Au2CaF12 (space group C2) was studied in r2SCAN+rVV10, where its in-plane electron effective mass equals 8.3 mₑ, its electron density-of-states effective mass equals 7.8 mₑ, its conduction band effective density of states Nc at room temperature equals 5.5e+20 cm^-3, its energy separation between the two lowest conduction bands equals 0.02 eV, its valence-band hole effective mass equals 11 mₑ and its in-plane hole mass equals 9.1 mₑ.
C6H18FeHgN4Sb2Se5 (space group P-1) was studied in r2SCAN+rVV10, where its in-plane electron effective mass equals 35 mₑ, its electron density-of-states effective mass equals 13 mₑ, its conduction band effective density of states Nc at room temperature equals 1.1e+21 cm^-3, its energy separation to the next conduction band of the same spin equals 0.16 eV, its hole density-of-states effective mass equals 18 mₑ and its hole effective density of states (Nv) at room temperature equals 1.9e+21 cm^-3.